First-principles data

compound & space group & method & result \\
\hline
Cm(SO4)Cl & P21/c & r²SCAN & distance between the nearest sulfur and oxygen atoms 1.46 angstrom; dNN(Cm–O) 2.38 angstrom; dNN(Cm–Cl) 2.86 angstrom \\
Mg₃Pd₃Ga & R3̄m, no. 166 & r²SCAN & distance between the nearest magnesium and palladium atoms 2.67 angstrom; distance between the nearest palladium and gallium atoms 2.67 angstrom \\
YScAgIn & F4̄3m, no. 216 & r²SCAN & distance between the nearest scandium and indium atoms 3.12 angstrom; distance between the nearest yttrium and silver atoms 3.12 angstrom \\
YNi₆Ga₆ & Immm, no. 71 & r²SCAN & distance between the nearest nickel and gallium atoms 2.45 angstrom; Ni–Ni nearest-neighbor distance 2.48 angstrom; Ga–Ga nearest-neighbor distance 2.56 angstrom; distance between the nearest yttrium and gallium atoms 2.81 angstrom \\
Ti₅B₂As & I4/mcm, no. 140 & r²SCAN & B–B nearest-neighbor distance 1.89 angstrom; distance between the nearest titanium and boron atoms 2.34 angstrom; distance between the nearest titanium and arsenic atoms 2.63 angstrom \\
Mg₂Ag₅Zn & Pbam, no. 55 & r²SCAN & distance between the nearest silver and zinc atoms 2.77 angstrom; distance between the nearest magnesium and silver atoms 2.84 angstrom \\
Rb₃CeF₈ & I4/mmm, no. 139 & r²SCAN & distance between the nearest cerium and fluorine atoms 2.27 angstrom; distance between the nearest rubidium and fluorine atoms 2.84 angstrom \\
CeTcAsN & P4/nmm & r²SCAN & distance between the nearest cerium and nitrogen atoms 2.28 angstrom; distance between the nearest technetium and arsenic atoms 2.50 angstrom \\
Nb₅VSn₂ & P4̄m2, no. 115 & r²SCAN & Nb–Nb nearest-neighbor distance 2.60 angstrom; distance between the nearest niobium and vanadium atoms 2.65 angstrom; distance between the nearest vanadium and tin atoms 2.92 angstrom \\
Ti₁₃Ge₃ & Pmm2, no. 25 & r²SCAN & Ti–Ti nearest-neighbor distance 2.72 angstrom; distance between the nearest titanium and germanium atoms 2.73 angstrom \\
KNa₂TlCl₆ & R3, no. 146 & r²SCAN+rVV10 & distance between the nearest thallium and chlorine atoms 2.60 angstrom; distance between the nearest sodium and chlorine atoms 2.71 angstrom; distance between the nearest potassium and chlorine atoms 2.99 angstrom \\
BaCaLa₂Pt & P4/mmm, no. 123 & r²SCAN & distance between the nearest lanthanum and platinum atoms 2.89 angstrom; distance between the nearest calcium and platinum atoms 2.99 angstrom; distance between the nearest barium and calcium atoms 4.08 angstrom \\